Computed values

HSE06+D3(BJ) predicts that Hf2GeS4Se2 [Cm] has a calculated smallest direct gap of 1.227 eV, a hole mass (harmonic mean over directions) of 0.727 m_e, a shear modulus (Hill average) of 21.55 GPa, a Young's modulus (Hill average) of 54.63 GPa and a Poisson's ratio (Hill average) of 0.268. DD-RSH-CAM gives In2AlBN4 [I-4] a calculated smallest direct gap of 2.812 eV.